LAK with a full core hole on r2SCAN geometries gives an O atom (neighbours Ga at 1.84 Å (which has 4 O), Ga at 1.87 Å (4 O), Ga at 1.97 Å (5 O); 3.14 Å from the defect) at an O vacancy (charge +2; the missing O was bonded to 3 Ga; nearest metals Ga at 1.5 Å, Ga at 2.0 Å, Ga at 2.8 Å, Ga at 3.0 Å and Ga at 3.4 Å) in a-Ga-Zn-O (cation ratio Ga:Zn = 5:1) (broadened by 1 eV, energy scale aligned to the experimental peak of ZnO) (remark: not checked against measurements; a learned potential made the glass) an O K-edge absorption intensity at the top of peak 1 of 3 (as a cross section) of 1.07 Mb, a maximum cross-section σ$_{max}$ of O K-edge absorption peak 2 of 3 of 0.94 Mb and a σ$_{peak}$ (O K-edge XAS, peak 3 of 3) of 0.93 Mb. HISS gives Cd on C's site in C in Fd-3m (net spin 2 μB at charge 0 and 1 μB at charge -1) (remark: such values missed their lab check) a photon energy of vertical emission on electron capture at charge 0, if radiative of 3.03 eV, a vertical photoionisation energy for electron release from charge state -1 of 3.31 eV, a photon energy of vertical emission on hole capture at charge -1, if radiative of 2.71 eV and a vertical valence-band-to-defect transition energy, initial charge 0 of 2.99 eV. ωB97X-D3(BJ) predicts that the product complex of the gas-phase ligand exchange BHBr2 + BH3 → BH2Br + BH2Br (singlet spin state) has a B-Br bond length (bond that breaks during the reaction) of 3.19 Å, a MBO(B–Br) for the bond broken during the reaction of 0.05, a B-H bond length (bond that breaks during the reaction) of 2.57 Å, a MBO(B–H) for the bond broken during the reaction of 0.00, a distance between the B and H atoms that become bonded in the reaction of 1.19 Å and a Mayer bond order (MBO) of the B–H bond created during the reaction of 1.00. r2SCAN molecular dynamics predicts that one impact of a neutral 25 eV Ne atom on Si(100)-(2×1) with Cl-saturated dimers (1 Cl on each dimer Si) (along the normal, straight-in line passing 1.91 Å from Si (z = −1.2 Å) and 0.14 Å from Si (z = −2.5 Å), z from the top, slab at 0 K, when the projectile feels its largest force) (remark: the slab is thin for this impact; one trajectory, not a mean) has a vertical distance of the projectile below the host's top atom (negative above it) of 1.40 Å. TASK on r2SCAN geometries gives GaSb (F-43m) with Be on 3.12% of the Ga sites (5.5×10²⁰ cm⁻³) (periodic array of neutral dopants, at the undoped r2SCAN+rVV10 lattice, no spin-orbit coupling) (remark: not checked against measurements) a position of the L conduction-band minimum relative to E$_c$ before doping of 0.225 eV, a doping-induced shift of the L valley relative to the conduction band edge of -0.043 eV, an E$_Δ$ − E$_{CBM}$ (undoped, valley at k = 0.81 k$_X$) of 0.684 eV and a dopant-induced change in the offset from the band edge of the conduction valley at 0.81 of the Γ–X line of -0.061 eV. DD-PBE0 on HSE06 geometries gives Cd on Ga's site in β-Ga2O3 in C2/m (charge 0, spin 1/2, on the Ga site with 6 O at a mean 2.00 Å, about C1 symmetry, nucleus: O with 2 Ga at 1.88 to 2.02 Å and 1 Cd at 2.17 Å, with the most spin) an isotropic ¹⁷O hyperfine constant A$_{iso}$ of -38.3 MHz, a ¹⁷O anisotropic hfi parameter (A∥ − a)/2 of -85.9 MHz, a nuclear quadrupole coupling constant of ¹⁷O of -9.65 MHz and a net unpaired spin inside the atomic Voronoi polyhedron of 0.544 electrons. r2SCAN+rVV10 gives Si-substituted wurtzite AlN (cation-site fraction 6.25%) with compensating cation vacancies (cation-site fraction 2.08%) ((0001)-oriented film at +1% biaxial strain, single Al$_{44}$Si$_3$N$_{48}$ special quasirandom structure, lowest unconstrained polarization-switching path found for 48 formula units) an average volume per cation in the transition-state structure of 21.11 Å^3, an axial ratio c/a at the transition state of 1.597 and a theoretical band gap (at the transition state) of 3.30 eV. HSE06//r2SCAN+rVV10 gives the reaction O(g) → O(surface) on 4H-SiC(000$\bar{1}$) with one H per top C atom, after an uptake of 2.0 O nm⁻² (surface area of 0.98 nm² per cell) (remark: r2SCAN+rVV10 missed its lab check on metals; a rebuilt layer, which a real surface needn't reach; on the hexagonally stacked one of this polytype's two terraces) an average reaction energy from zero to this coverage of -4.68 eV. r2SCAN predicts that an O atom (bonded to 1 In and 3 Zn; 2.30 Å from the defect) at interstitial H (charge -1; as H on metal; nearest metals In at 1.8 Å, Zn at 1.9 Å, Zn at 2.1 Å, In at 2.9 Å and In at 2.9 Å) in amorphous In-Zn oxide (In:Zn = 1:2) (remark: not checked against measurements; a learned potential made the glass; usually not the lowest form at this charge; without the cell's charged background, about 0.2 eV higher per unit of positive charge; with the core hole its sign may differ) has a ΔE$_B$(O 1s, initial state) with respect to the pristine-film O average of -0.16 eV and an initial-state chemical shift of the O 1s XPS binding energy from the same atom's defect-free value of -0.13 eV. HSE06-D3(BJ)//r2SCAN+rVV10 predicts that the reaction Mn* + 2 Cl* + CF3COOH(g) → Mn vacancy + MnCl(CF3COO)(g) + HCl(g) at a top Mn atom (originally bonded to 5 Cl) on MnCl$_2$(10$\bar{1}$4) (surface area of 1.58 nm² per cell) (remark: r2SCAN+rVV10 missed its lab check on which materials etch) has a net reaction energy per atom removed of 3.24 eV. HSE06 gives Cr on Ga's site in wurtzite GaN in P63mc (neutral, 3 unpaired electrons) (remark: from a small supercell, whose images affect the defect strongly; the force constants are rough) an on-site force constant of Cr along the softest direction of 16.2 eV/Å², a Cr self-force constant in the principal direction of intermediate stiffness of 17.2 eV/Å² and a Cr self-force constant along the stiffest principal axis of 20.9 eV/Å². r2SCAN gives an In atom (bonded to 6 O; 3.84 Å from the defect) at an O vacancy holding one H (charge -1; as H on metal; the missing O was bonded to 1 In and 2 Ga; nearest metals In at 1.5 Å, Ga at 2.1 Å, Ga at 2.1 Å, In at 3.2 Å and Ga at 3.4 Å) in a-In-Ga-O (cation ratio In:Ga = 2:1) (remark: not checked against measurements; a learned potential made the glass; the structure isn't a minimum in HSE06; it may ionize in a larger cell; metals trap two of the electrons, and in HSE06 such forms are almost never as stable as charge +1; without the cell's charged background, about 0.2 eV higher per unit of positive charge; with the core hole its sign may differ) a ΔE$_B$(In 1s, initial state) with respect to the pristine-film In average of -0.05 eV and an initial-state chemical shift of the In 1s XPS binding energy from the same atom's defect-free value of 0.04 eV. r2SCAN + T-matrix predicts that the $\mathrm{Ga_{Al}}$ defect in α-Al$_2$O$_3$ in R$\bar{3}$c, rhombohedral (relaxed off-site Ga configuration, -2 charge state) (remark: not checked against measurements; the defect's scattering is probably a little low; a charged defect's resonance can depend on the cell's size) has a lowest-lying phonon scattering resonance frequency, phase-shift derived, sharp or broad of 3.3 THz. PBEsol ΔSCF on r2SCAN+rVV10 geometries gives a C atom (in C3H9Si; bonded to 3 H and Si; one of 3 alike) of reacted SiMe3(NHSiMe3) (split into C3H10NSi (on Hf) and C3H9Si (on O)) on bare m-HfO$_2$(001) surface (adsorbed at a surface density of 0.95 × 10¹⁴ per cm²) (remark: not checked against measurements; the surface is metastable, as it has a lower form; other products may be lower) a core-level C 1s binding-energy shift (relative to C bonded to 3 H and Si in gaseous SiMe3(NHSiMe3)) of -0.08 eV. RPBE on rescaled r2SCAN geometries predicts that a free-standing 1.38 nm thick (010) film of PdSi in Pnma (8 atomic layers) has a N(E$_F$) of 0.351 states/(eV atom). r2SCAN predicts that a normal Si–N bond close to the interface of nitrided SiO$_2$ on Si(001) (1.5 Å into the amorphous SiO2 from interface 1, total charge 0, reaction: Si-N + HCl → Si-Cl + H-N) (remark: one path at one site in one model; may include a change elsewhere in the stack; not checked against measurements) has an initial-state energy relative to the isolated neutral site and gas-phase HCl of 0.78 eV, an apparent activation energy relative to the separated neutral site and gas-phase HCl of 3.60 eV and a formation energy of the final state from the neutral site and gas-phase HCl of 1.30 eV. PBEsol on r2SCAN geometries gives B_Hf substitutional defect in amorphous Hf$_{41}$Si$_{11}$N$_{48}$ (site-averaged) (remark: not checked against measurements; a learned potential made the glass; sites were chosen for an easy hop of the host's atom) a vacancy exchange barrier with a neighboring Hf vacancy of 1.34 eV. r2SCAN-D4//ωB97X-D3(BJ) gives gaseous WCl5(NEt2) (name: pentachloro(diethylamido)tungsten) (remark: not checked against measurements) a vertical IP of 9.08 eV, a VEA of 3.11 eV, an adiabatic electron affinity (AEA) of 3.35 eV and a vertical detachment energy of the anion of 3.42 eV. r2SCAN+rVV10//rev-vdW-DF2 gives HCO* → CH* + O* on δ-Ni$_2$Si(100) (b < a < c), Ni-terminated, 15.3 Si nm⁻² precoverage (in-plane cell area 1.05 nm²) (remark: not checked against measurements) an energy of reaction with all species adsorbed separately of -1.93 eV. BEEF-vdW on rescaled rev-vdW-DF2 geometries predicts that Si/Ti-terminated TiSi(210) with one Ti atom 0.8 Å below the surface replaced by Mo (cell axes ordered b < c < a) (remark: the same calculation in rev-vdW-DF2 missed its lab check on pure metals) has an energy to replace one titanium atom with molybdenum using the elemental solids as reservoirs of 0.66 eV and a ΔE$_{seg}$ (this site minus the equivalent site at 5.1 Å depth) of -0.19 eV. RPBE//r2SCAN+rVV10 predicts that the reaction Ta-N-H* + AlMe3 → Ta-N-AlMe2* + CH4 (next cycle's ligand exchange; following N-H* + TaCl5 → N-TaCl4* + HCl and then N-TaCl4* + NH3 → N-TaCl3(NH2)* + HCl and then N-TaCl3(NH2)* + NH3 → N-TaCl2(NH2)2* + HCl and then N-TaCl2(NH2)2* + NH3 → N-TaCl(NH2)3* + HCl and then N-TaCl(NH2)3* + NH3 → N-Ta(NH2)4* + HCl; the grafted Ta is bonded to one NH of the surface) on β-Si3N4(0001) with 6.0 NH2 and 6.0 NH per nm² (1.50 nm² cell) (remark: r2SCAN+rVV10 missed its lab check on barriers) has a largest minimum-to-saddle energy rise of 1.32 eV, a ΔE‡ relative to separated reactants of 0.65 eV and a reverse barrier from the adsorbed products of 2.28 eV. r2SCAN+rVV10 predicts that the etch step CHF3(g) → CHF2 (on 1 Ge) + F (on 1 Si) (CHF3 breaking its C-F bond) on bare Si0.5Ge0.5(100), with buckled dimers (p(2×2)) (1.22 nm² cell) (remark: its k-points omit Γ, so the gap may be too wide; one random arrangement of the alloy) has a highest occupied level of the slab relative to the vacuum level before reaction of -5.29 eV and a slab LUMO energy vs. vacuum before the reaction step of -4.72 eV. B2GP-PLYP-D3(BJ)//ωB97X-D3(BJ) gives the gas-phase dissociation Fe(CO)3(py) → Fe(CO)2(py) + CO (py: pyridine) (remark: not checked against measurements; spin-contaminated) a bond dissociation energy (BDE) at 0 K of 1.96 eV. transition-state theory on rev-vdW-DF2//r2SCAN+rVV10 gives the etch step (*O)SiF3 + CHF3(g) → *OCHF2 + SiF4(g) (CHF3 breaking the last Si-O back bond; once the site has reacted with 2 HF) on amorphous SiO2 with 4.1 F per nm² (at the Si that starts bonded to F at 1.56, F at 1.57, F at 1.57 and O at 1.60 Å, whose 1.60 Å bond breaks, 1.45 nm² cell) (remark: r2SCAN+rVV10 missed its lab check on barriers; a lower path may exist; one patch of a glass that a learned potential made; one site of one small amorphous model; the surface is metastable, as it has a lower form) a log10 of the reaction rate per free site in s⁻¹ from the gas phase at 1 Torr and 25 °C of -44.9, a log10 of the reaction rate per free site in s⁻¹ from the gas phase at 1 Torr and 250 °C of -25.2, a log10 of the reaction rate per free site in s⁻¹ from the gas phase at 1 Torr and 600 °C of -14.5, a log₁₀[k(25 °C)/s⁻¹] for reaction from the adsorbed complex of -38.3, a log₁₀[k(250 °C)/s⁻¹] for reaction from the adsorbed complex of -17.2 and a log₁₀[k(600 °C)/s⁻¹] for reaction from the adsorbed complex of -5.9. CCSD(T)//ωB97X-D3(BJ) gives the gas-phase EI fragmentation pathway ZrF$_4$(OH$_2$) + e⁻ → [ZrF$_4$]⁺ + H$_2$O + 2e⁻ (remark: not checked against measurements) a thermodynamic threshold (T = 0 K) of 14.84 eV. rev-vdW-DF2 predicts that IrCl(CO)$_3$* + Si* → Ir(CO)$_3$* + SiCl* on Ir(111) (7.8 Si/nm² precoverage) (in-plane cell area 1.03 nm²) (remark: this method missed its lab check on clean surfaces' barriers; the barrier may be far too high, as the path may not begin at the reactant's lowest pose; only an estimate, as no saddle converged) has a change in apparent activation energy relative to the clean surface, both measured from the gas phase of 2.15 eV. r2SCAN with half a core hole gives an O atom (neighbours Ga at 1.91 Å (which has 6 O), Zn at 1.99 Å (5 O), In at 2.10 Å (6 O)) in a-InGaZnO (In:Ga:Zn = 1:4:1) (pristine, quenched model 4, 1 eV broadening, energies calibrated against the measured ZnO peak) (remark: not checked against measurements; a learned potential made the glass) an O K-edge absorption intensity at the top of peak 1 of 4 (as a cross section) of 0.85 Mb, a maximum cross-section σ$_{max}$ of O K-edge absorption peak 2 of 4 of 0.92 Mb, a σ$_{peak}$ (O K-edge XAS, peak 3 of 4) of 1.01 Mb and an O K-edge NEXAFS peak height (absolute cross section, 4th of 4 peaks) of 0.40 Mb. harmonic transition-state theory on r2SCAN+rVV10//rev-vdW-DF2 gives the reaction Rh(MeCp)(chd)* → Rh(chd)* + (MeCp)* on Rh(211) precovered with 1.7 (MeCp) per nm² (1.78 nm² cell, chd: 1,3-cyclohexadiene) (remark: the same calculation in rev-vdW-DF2 missed its lab check on clean surfaces' barriers; the layer has a lower arrangement that the search missed; the barrier may be far too high, as the top wasn't joined to the reactant; no saddle, as the path falls straight to the products; the slab's lower magnetic state isn't used; may be too fast, as any rise to the separated fragments isn't counted) a common logarithm of the reaction probability per surface collision from the gas phase at 300 °C, layer blocking not included of 0.0. rev-vdW-DF2 predicts that the reaction Al(CH3)3F* → Al(CH3)2F* + CH3* on Al-terminated D023-ZrAl3(110) (remark: this method missed its lab check; no saddle was found on the path) has an E$_{max}$(proposed path) − E(adsorbed reactant) of 0.24 eV. rev-vdW-DF2 predicts that Pd in place of one Ir atom 0.8 Å below the Si-terminated IrSi(011) surface (axes b < a < c) (remark: this method missed its lab check on pure metals) has an energy to replace one iridium atom with palladium using the elemental solids as reservoirs of -0.37 eV and a ΔE$_{seg}$ (this site minus the equivalent site at 3.5 Å depth) of -0.21 eV. TASK gives N_O defect near the interface between amorphous SiO$_2$ and the amorphous InGaZnO$_4$ beneath it (layer: amorphous InGaZnO$_4$, distance from interface 1: 0.8 Å, bonded atoms: 1 Ga + 1 In + 1 Si) (remark: one site in one model; includes a wider rearrangement of the stack; not converged with the cell's size; an unsure charge correction; the same calculation in HSE06 missed its lab check) a Fermi level above the amorphous InGaZnO$_4$ VBM at which charge states +5 and -1 have equal formation energy of 1.27 eV. r2SCAN on HSE06 geometries predicts that Ga on Hf's site next to Ti on Hf's site in HfZrO4 in Pc (polar orthorhombic phase, Hf and Zr in alternate (001) planes, charge 0, spin 1/2, about C1 symmetry) (remark: a lower, rearranged state exists) has a spin population summed over all Ga atoms of 0.00 electrons, a spin population summed over all Hf atoms of -0.01 electrons, a spin population summed over all O atoms of 1.05 electrons, a spin population summed over all Ti atoms of -0.03 electrons and a spin population summed over all Zr atoms of -0.01 electrons.